First-principles data

DFT (r2SCAN) run on a-InGaZnO4, O atom (bonded to 1 In, 1 Ga and 1 Zn; 3.26 Å from the defect) at interstitial H (charge +1; as a hydroxyl; nearest metals Zn at 2.3 Å, Zn at 2.5 Å, In at 2.5 Å, In at 2.6 Å and In at 2.8 Å) (remark: not checked against measurements; a learned potential made the glass; without the cell's charged background, about 0.2 eV higher per unit of positive charge; with the core hole its sign may differ) finished: O 1s binding energy shift in the initial-state approximation, relative to the O mean in the pristine film = -0.56 eV, O 1s binding energy shift without final-state effects, relative to the same atom in the absence of the defect = 0.17 eV
r²SCAN-D4//ωB97X-D3(BJ) run on gas-phase dissociative ionization e⁻ + AsH2(OiPr) → AsH(OiPr) + H⁺ + 2 e⁻ (remark: not checked against measurements) finished: thermochemical onset at 0 K = 16.44 eV
hybrid DFT (HSE06) run on AlN, Ni(i) migration, path: the lowest for long-range travel within one plane, charge +2 (remark: not checked against measurements) finished: barrier height for migration = 1.99 eV, pressure derivative of the migration barrier, dE_m/dP = 5.5 Å^3
hybrid DFT (HSE06) run on monoclinic ordered Ga0.125Al0.875N (No. 8), P(Ga), chemically ordered alloy, elemental reservoirs (Δμi = 0 for all species) (remark: not checked against measurements) finished: formation energy with the Fermi level at midgap = 1.22 eV, preferred defect charge q with the electron chemical potential at mid-gap = 2 e, E_f(q = +2, EF = E_VBM) = -4.01 eV, E_f(q = 0, EF = E_VBM) = 3.94 eV